Simulation summary

Compound	Symmetry	Case	Method	Result
ZnMg2Te3	Cc, No. 9	-	r2SCANh	electronic dielectric constant 5.56; lowest Γ-point optical vibrational wavenumber 43 cm^-1; maximum zone-center phonon frequency with LO-TO splitting 285 cm^-1
GaCo5Mn6	Cmmm, No. 65	j: 0.6, double counting: fixed, bands: r2scan, kelvin: 600	r2SCAN+DMFT at 600 K with J = 0.6 eV and a fixed double counting, paramagnetic, with an assumed rate for phonons	paramagnetic ρ_DMFT(600 K) 109 μΩ cm; S(600 K) from paramagnetic DMFT -3 μV K⁻¹
SnRb2As2	Ibam, No. 72	-	r2SCAN+rVV10	G 7 GPa; elastic modulus 19 GPa
K2ZnGe2O6	C2221	-	r²SCAN	density 3.78 g/cm³; energy relative to competing phases -17 meV/atom; E_coh 4.45 eV/atom